compound & case & method & remark & segregation energy at the most favorable site relative to the corresponding bulk NiAl site, negative if segregating [eV] \\
\hline
NiAl bicrystal (CsCl structure type) with Ni atoms replaced by Mo at its Σ9 (221)[1-10] symmetric tilt boundary & 1.35 solute atoms/nm² & PBEsol & not checked against measurements; a lower structure may exist & -0.47 \\